First-principles data

Calculations on Ca2Co12As7 (space group P-3) with GGA-PBE yield an a-axis length of 9.417 Å and a c-axis length of 3.696 Å.
With GGA-PBEsol, we obtain for ordered Zr<sub>0.5</sub>Ti<sub>0.5</sub>Si (space group P2<sub>1</sub>/m, #11) an a-axis length of 5.138 Å, a unit-cell edge length b of 3.694 Å, a c-axis length of 6.732 Å, a calculated density of 5.077 g/cm³, an average distance from each atom to its closest neighbor of 2.528 Å and a β (conventional cell) of 91.26 degrees.
Calculations on Cu<sub>2</sub>InAlSe<sub>4</sub> (space group I-4, #82) with GGA-PBEsol yield an a-axis length of 5.663 Å, a c-axis length of 11.32 Å, a calculated density of 5.350 g/cm³, an average distance from each atom to its closest neighbor of 2.423 Å, a shortest Se–neighbor distance in the first coordination shell of 2.391 Å and a distance from selenium to the furthest atom in its first coordination sphere of 2.605 Å.
Calculations on WTeMo<sub>2</sub>O<sub>12</sub> (space group Cm, #8) (-0.5% equibiaxial strain in (001)) with GGA-PBEsol yield an a-axis length of 10.64 Å, a unit-cell edge length b of 10.64 Å, a c-axis length of 3.878 Å, a calculated density of 5.262 g/cm³, an average distance from each atom to its closest neighbor of 1.815 Å and a shortest W–neighbor distance in the first coordination shell of 1.786 Å.
Calculations on ScMn8Al4 (space group C2) with GGA-PBE yield an a-axis length of 9.779 Å, a unit-cell edge length b of 8.604 Å, a c-axis length of 4.659 Å and a β (conventional cell) of 118.4 degrees.
Calculations on TiWO5 (space group Pmn21) (+0.5% biaxial strain in the (010) plane) with GGA-PBEsol yield an a-axis length of 3.793 Å, a unit-cell edge length b of 3.844 Å, a c-axis length of 12.57 Å, a calculated density of 5.645 g/cm³, an average distance from each atom to its closest neighbor of 1.806 Å and a shortest W–neighbor distance in the first coordination shell of 1.764 Å.
With PBE+U, we obtain for Ca<sub>2</sub>CuNi<sub>2</sub>O<sub>5</sub> (space group Cmmm, #65) an a-axis length of 3.880 Å, a unit-cell edge length b of 19.71 Å and a c-axis length of 3.220 Å.
With r²SCAN, we obtain for Hf<sub>4</sub>WSi<sub>5</sub> (space group R-3m, #166) an a-axis length of 3.730 Å, a c-axis length of 45.61 Å, a calculated density of 9.414 g/cm³ and an average distance from each atom to its closest neighbor of 2.621 Å.